Compound & Space group & Theory & Result & measured \\
\hline
PbSnOH2 & Pmmn & DFT-PBEsol & mass density 7.297 g/cm3; nearest-neighbor distance averaged over all atoms 2.124 angstrom; length of lattice vector a 7.415 angstrom; b lattice parameter 7.654 angstrom; cell parameter along the c axis 5.516 angstrom; average distance from the H site to its 4 nearest neighbors 2.407 angstrom & - \\
tetragonal TaWO$_4$ & P-42$_1$m & DFT-PBEsol & mass density 10.40 g/cm3; nearest-neighbor distance averaged over all atoms 1.994 angstrom; length of lattice vector a 4.940 angstrom; cell parameter along the c axis 5.610 angstrom; average distance from the W site to its 6 nearest neighbors 2.010 angstrom & - \\
orthorhombic InVO$_4$ & Cmmm & DFT-PBE & mass density 5.454 g/cm3; nearest-neighbor distance averaged over all atoms 1.925 angstrom; length of lattice vector a 6.663 angstrom; b lattice parameter 6.935 angstrom; cell parameter along the c axis 3.028 angstrom; average distance from the In site to its 6 nearest neighbors 2.163 angstrom & InVO4 (phase not stated): density = 4.61 g/cm³ (crystalline phase) \\
monoclinic MgZn$_3$S$_2$Se$_2$ & Cm & DFT-PBEsol & mass density 4.251 g/cm3; nearest-neighbor distance averaged over all atoms 2.379 angstrom; length of lattice vector a 13.12 angstrom; b lattice parameter 3.926 angstrom; cell parameter along the c axis 6.812 angstrom; β (conventional cell) 99.85 degrees & - \\
SnSi2O6 & C2 & DFT-PBEsol & mass density 3.532 g/cm3; nearest-neighbor distance averaged over all atoms 1.662 angstrom; length of lattice vector a 9.199 angstrom; b lattice parameter 4.869 angstrom; cell parameter along the c axis 5.686 angstrom; β (conventional cell) 90.69 degrees & - \\
YNbSe2Te2 & P-6m2 & r2SCAN+D3(BJ) & mass density 6.017 g/cm3; nearest-neighbor distance averaged over all atoms 2.818 angstrom; length of lattice vector a 3.909 angstrom; cell parameter along the c axis 12.41 angstrom; average distance from the Y site to its 6 nearest neighbors 2.797 angstrom & - \\
orthorhombic Sc$_2$SnO$_5$ & Cmcm & DFT-PBEsol & mass density 4.483 g/cm3; nearest-neighbor distance averaged over all atoms 2.030 angstrom; length of lattice vector a 3.929 angstrom; b lattice parameter 10.42 angstrom; cell parameter along the c axis 10.44 angstrom; average distance from the Sc site to its 6 nearest neighbors 2.126 angstrom & - \\
orthorhombic LiSe$_2$O$_2$Cl & Imm2 & PBE+D3(BJ) & mass density 2.956 g/cm3; nearest-neighbor distance averaged over all atoms 1.839 angstrom; length of lattice vector a 5.148 angstrom; b lattice parameter 8.711 angstrom; cell parameter along the c axis 5.821 angstrom; d$_{avg}$ (Se site to first-shell neighbours) 2.204 angstrom & - \\
rhombohedral TiSn$_3$Te$_8$ & R-3m & DFT (r2SCAN) & mass density 6.025 g/cm3; nearest-neighbor distance averaged over all atoms 2.872 angstrom; length of lattice vector a 8.302 angstrom; cell parameter along the c axis 19.74 angstrom; average distance from the Te site to its 3 nearest neighbors 2.933 angstrom & - \\
tetragonal PdFeZn$_2$ & P4/mmm & DFT-PBE & mass density 8.900 g/cm3; nearest-neighbor distance averaged over all atoms 2.633 angstrom; length of lattice vector a 2.775 angstrom; cell parameter along the c axis 7.097 angstrom; average distance from the Fe site to its 14 nearest neighbors 2.798 angstrom & - \\
Co5Pd3SiGe3 & P3m1 & DFT-PBEsol & mass density 9.565 g/cm3; nearest-neighbor distance averaged over all atoms 2.390 angstrom; length of lattice vector a 3.986 angstrom; cell parameter along the c axis 10.85 angstrom; d$_{avg}$ (Pd site to first-shell neighbours) 2.721 angstrom & - \\
monoclinic KInH$_2$O$_2$ & Pm & DFT-PBEsol & mass density 4.153 g/cm3; nearest-neighbor distance averaged over all atoms 1.467 angstrom; length of lattice vector a 2.904 angstrom; b lattice parameter 4.997 angstrom; cell parameter along the c axis 5.180 angstrom; β (conventional cell) 91.70 degrees & - \\